Calculated properties

[r²SCAN] Hf2 In1 V1 (P4/mmm), under biaxial strain of +1% in the (001) plane, other dimensions fixed: density of states N(E) averaged over approximately EF ± 0.2 eV = 1.003 states/eV per atom, ⟨vF⟩ = 2.957 10⁵ m/s, E_strain = 3.214 meV per atom, average in-plane normal stress (+ tensile, − compressive) = 2.608 GPa
[HSE06] Sc2C (P-3m1), at 16 GPa: density of states N(E) averaged over approximately EF ± 0.2 eV = 0.412 states/eV per atom, ⟨vF⟩ = 2.692 10⁵ m/s